Computed values

Task: estimate the GGA-PBEsol result for Cd2HgSeTe2 (P3m1, #156) (+0.75% equibiaxial strain in (0001)).
Answer: strain energy E_s 0.718 meV/atom and average in-plane stress (tensile positive) 0.524 GPa

Task: estimate the SevenNet-l3i5 (machine-learned potential) result for trirutile-type lithium hexafluorotitanate (uniaxial strain ε = -0.5% along [100]).
Answer: strain energy E_s 0.052 meV/atom and applied uniaxial stress (σ > 0 for tension) -0.296 GPa

Q: What does GGA-PBE give for TaCuS2 (P63mc, #186) (+3% (0001) biaxial strain, out-of-plane dimension fixed)?
A: The strain energy E_s is 21.58 meV/atom and the average in-plane stress (tensile positive) is 6.737 GPa.

Task: estimate the GFN1-xTB (tight binding) result for ordered Ga0.75Al0.25N (R-3m, #166) (+0.75% equibiaxial strain in (0001)).
Answer: strain energy E_s 0.855 meV/atom and average in-plane stress (tensile positive) 1.653 GPa

Task: estimate the SevenNet-0+D3(BJ) (machine-learned potential) result for arsenic pentafluoride (I4/m, #87) (+0.8% equibiaxial strain in (001)).
Answer: strain energy E_s 0.105 meV/atom and average in-plane stress (tensile positive) 0.145 GPa

Task: estimate the PBE+D3(BJ) result for ordered W0.5Mo0.5S1.5Se0.5 (P3m1, #156) (uniaxial strain ε = -3% along [0001]).
Answer: strain energy E_s 4.315 meV/atom and applied uniaxial stress (σ > 0 for tension) -2.599 GPa

Q: What does EAM (force field) give for silver (ε = +2% along [001], all other strain components zero)?
A: The strain energy E_s is 2.684 meV/atom and the applied uniaxial stress (σ > 0 for tension) is 2.461 GPa.

Q: What does PBE+D3(BJ) give for ordered W0.5Mo0.5STe (P3m1, #156) (shear strain of +6.75% between the [1-100] and [0001] directions)?
A: The strain energy E_s is 4.021 meV/atom and the shear stress σ_s is -0.130 GPa.

Task: estimate the SevenNet-l3i5 (machine-learned potential) result for NbVW2 (P2/m, #10) (uniaxial strain ε = +2.4% along [010]).
Answer: strain energy E_s 4.082 meV/atom and applied uniaxial stress (σ > 0 for tension) 3.520 GPa

Q: What does PET-OMAD-S (machine-learned potential) give for ScInAlN3 (P3m1, #156) (+1% equibiaxial strain in (0001))?
A: The strain energy E_s is 3.068 meV/atom and the average in-plane stress (tensile positive) is 4.524 GPa.

Task: estimate the HSE03 result for ordered CuIn0.5Ga0.5O2 (P-3m1, #164) (+1.6% equibiaxial strain in (10-10)) (remark: doubtful: it includes the strain energy of another functional's geometry).
Answer: strain energy E_s 11.28 meV/atom

Task: estimate the PET-MAD-S 1.6 (machine-learned potential) result for ordered InTe0.5S0.5 (Ima2, #46) (-1.2% equibiaxial strain in (001)).
Answer: strain energy E_s 1.150 meV/atom and average in-plane stress (tensile positive) -0.516 GPa

Q: What does GGA-PBE give for ordered Sn0.5Ge0.5Te (R-3m, #166) (shear strain of +6.75% between the [1-100] and [0001] directions)?
A: The strain energy E_s is 22.32 meV/atom and the shear stress σ_s is 3.522 GPa.

Task: estimate the MACE-MPA-0 (machine-learned potential) result for Co2NiSn2S2 (C2/m, #12) (-0.75% equibiaxial strain in (001)).
Answer: strain energy E_s 1.037 meV/atom and average in-plane stress (tensile positive) -1.429 GPa

Task: estimate the PET-OMat-S (machine-learned potential) result for Ga2InN3 (R3, #146) (uniaxial strain ε = +1.6% along [0001]).
Answer: strain energy E_s 2.714 meV/atom and applied uniaxial stress (σ > 0 for tension) 4.193 GPa

Q: What does GGA-PBEsol give for a freestanding sheet of gallium selenide (ε_biax = +1.6% in plane)?
A: The strain energy E_s is 4.016 meV/atom and the average in-plane stress σ_2D (+ tensile, − compressive) is 1.401 N/m.

Q: What does optB88-vdW give for tungsten trisulfide (Pm-3m, #221) (+4.5% equibiaxial strain in (001)) (remark: doubtful)?
A: The strain energy E_s is 63.84 meV/atom.

Task: estimate the r2SCAN+D3(BJ)-ATM result for potassium trisulfide (Cmc21, #36) (+3% equibiaxial strain in (001)).
Answer: strain energy E_s 6.319 meV/atom and average in-plane stress (tensile positive) 1.227 GPa

Task: estimate the GGA-PBE result for Zn2CdO3 (Cmc21, #36) (+1% equibiaxial strain in (001)).
Answer: strain energy E_s 1.407 meV/atom and average in-plane stress (tensile positive) 1.631 GPa

Task: estimate the MACE-MPA-0+D3(BJ) (machine-learned potential) result for Ga2TeSe (P-3m1) (+1.5% uniaxial strain along [1-100]).
Answer: strain energy E_s 1.176 meV/atom and applied uniaxial stress (σ > 0 for tension) 0.926 GPa

Q: What does GGA-PBE give for CdZn5O6 (P3m1, #156) (-0.5% equibiaxial strain in (0001))?
A: The strain energy E_s is 0.307 meV/atom and the average in-plane stress (tensile positive) is -0.946 GPa.

Q: What does GFN1-xTB (tight binding) give for SnSi3 (P-3m1) (-0.5% biaxial strain in the (10-10) plane)?
A: The strain energy E_s is 0.494 meV/atom and the average in-plane stress (tensile positive) is -0.676 GPa.

Q: What does MACE-MPA-0+D3(BJ) (machine-learned potential) give for tetragonal perovskite barium titanate (+2% equibiaxial strain in (110))?
A: The strain energy E_s is 8.423 meV/atom and the average in-plane stress (tensile positive) is 4.907 GPa.

Q: What does GGA-PBE give for GaAl2P2As (Imm2, #44) (shear strain of +3% between the [001] and [100] directions)?
A: The strain energy E_s is 3.601 meV/atom and the shear stress σ_s is 1.760 GPa.